Simulation summary

At the HSE06 on r²SCAN geometries level, an O atom (bonded to 2 In and 1 Ga at 1.81 to 2.20 Å) in a-InGaO (In:Ga = 2:1) (undefected host, quenched structure no. 5) (remark: such values missed their lab check; a learned potential made the glass) shows a ¹⁷O QCC (C_Q) of 5.78 MHz.

According to DFT-r2SCAN, an O atom (bonded to 1 In, 1 Ga and 1 Zn; 3.04 Å from the defect) at an O vacancy holding two H (charge +2; as one H on metal and a hydroxyl; the missing O was bonded to 1 In, 1 Ga and 1 Zn; nearest metals Zn at 1.9 Å, Ga at 2.1 Å, In at 2.9 Å, Ga at 3.3 Å and Ga at 3.3 Å) in amorphous In-Ga-Zn-O (In:Ga:Zn = 1:2:1) (remark: such values missed their lab check; a learned potential made the glass) has a ¹⁷O QCC (C_Q) of 5.96 MHz and an electric field gradient asymmetry parameter of 0.58.

At the LAK on r²SCAN geometries level, an O atom (bonded to 1 In and 2 Ga; 3.19 Å from the defect) at interstitial H (charge -1; as a hydroxyl; nearest metals Ga at 2.5 Å, Ga at 2.5 Å, Ga at 2.7 Å, Ga at 2.9 Å and Zn at 2.9 Å) in amorphous In-Ga-Zn-O (In:Ga:Zn = 1:4:1) (remark: such values missed their lab check; a learned potential made the glass; metals trap two of the electrons, and in HSE06 such forms are almost never as stable as charge +1; includes a lasting rearrangement of the glass) shows a ¹⁷O QCC (C_Q) of 5.07 MHz.

At the DFT-r2SCAN level, an O atom (bonded to 3 In and 1 Zn; 3.40 Å from the defect) at an O vacancy holding one H (charge -1; as H on metal; the missing O was bonded to 3 In and 1 Ga; nearest metals Ga at 1.6 Å, In at 1.8 Å, In at 2.3 Å, In at 2.7 Å and In at 3.4 Å) in amorphous In-Ga-Zn-O (In:Ga:Zn = 3:1:1) (remark: such values missed their lab check; a learned potential made the glass; metals trap two of the electrons, and in HSE06 such forms are almost never as stable as charge +1) shows a ¹⁷O QCC (C_Q) of -3.25 MHz and an electric field gradient asymmetry parameter of 0.84.